Computed values

| Compound | Symmetry | Case | Method | Result |
|---|---|---|---|---|
| B2BaO6Pb | #148 | (10-10) biaxial strain, ε = +2% | r²SCAN | calculated band gap 2.32 eV |
| CoPdNi4 | Cmmm | +0.75% biaxial strain in the (001) plane | r²SCAN | lattice constant a 3.610 Å; lattice constant b 10.74 Å; lattice constant c 3.535 Å; density 9.696 g/cm³; mean distance to the nearest neighbour 2.472 Å; shortest distance from Co to its first shell of neighbours 2.526 Å |
| IMgO6Tl | #149 | at 12 gigapascals | GGA-PBEsol | lowest optical phonon at the zone centre (negative if imaginary) 69.80 cm⁻¹ |
| BeCd2Te4Zn | #160 | - | GGA-PBEsol | calculated smallest direct gap 1.025 eV |